Crystal  Symmetry  System  Functional  Remark  Energy of substitution [eV]
Bi4Cu3La3  I-43d  As-on-Bi substitution, 1 in 16  r²SCAN  -  -0.41
CrAl2  Cmcm  Sn substituting for Al (next to 8 Al and 6 Cr), 1 in 32  r²SCAN  -  1.35
TiS3  P2_1/m  Lu-on-Ti substitution, 1 in 8  PBEsol  doubtful: it includes the strain energy of another functional's geometry  -0.15
IrBa2O4  I4/mmm  Sn-on-Ir substitution, 1 in 5  HSE06  -  -3.70
CoAuS2  P2/c  Pb-on-Au substitution, 1 in 8  WC  doubtful: it includes the strain energy of another functional's geometry  -0.32
Mg2SiO4  Cmc2_1  Ir-on-Mg substitution (4-fold site), 1 in 12  rev-vdW-DF2  doubtful: it includes the strain energy of another functional's geometry  7.59
BaAuCu  P-6m2  Pt substituting for Au, 1 in 8  r²SCAN  doubtful  -0.27
stannite-type SnHgCu2Se4  -  B-on-Sn substitution, 1 in 4  BEEF-vdW  -  1.48
TaB2  P-3m1  Ni-on-Ta substitution, 1 in 18  r2SCAN+rVV10  -  1.09
Ni9Ti2Sb  P4/mmm  Pb-on-Sb substitution, 1 in 4  HSE06  -  1.08
Al12Co7  P-1  Ge-on-Al substitution (site 4 of 6), 1 in 24  PBEsol  -  0.02
Al3B3P4As2  Cm  Cd-on-Al substitution (site 1 of 3), 1 in 6  HSE06  -  1.72
1T-TaS2  P-3m1  Cr-on-Ta substitution, 1 in 9  MACE-MPA-0 (machine-learned potential)  doubtful: it includes the strain energy of another functional's geometry  1.13
ZnBeSe2  Pna2_1  Bi-on-Se substitution (site 1 of 2), 1 in 16  MS-PBEl  doubtful: it includes the strain energy of another functional's geometry  3.60
K2ScRuO6  Fm-3m  La substituting for Sc, 1 in 4  HSE06  doubtful: it includes the strain energy of another functional's geometry  1.84
InMg2SbN4  Pmn2_1  As-on-Sb substitution, 1 in 4  r²SCAN  -  -0.51